First-principles data

We ran GGA-PBEsol on a (10-10) slab of Ti3Nb3GeSi2 (thickness ≈ 12 Å, indices referred to the ordered cell, Pb substituted for the outermost Si) and found that its DOS within ~0.2 eV of EF is 0.811 states/eV per atom.

When Na2MoCl2F4 (space group C2/m, monoclinic) is calculated with GGA-PBEsol, the formation energy per atom is -2.21 eV atom⁻¹.

We ran PBE0 on a neutral Se-site vacancy (site 1 of 3) in SnGe4Se3Te2 (space group Cm, monoclinic) (simulation box of 30 atoms) (remark: doubtful) and found that its calculated maximum gap around the Fermi energy is 0.596 eV and its calculated E_gap (HOMO-LUMO) is 0.596 eV.

When As at the Se position (site 1 of 2) in Pt3S2Se2Te2 (space group P3m1, trigonal) (on 1 of 8 sublattice sites) is calculated with PET-MAD-S 1.6 (machine-learned potential) (remark: doubtful: it includes the strain energy of another functional's geometry), the substitutional energy is 0.39 eV.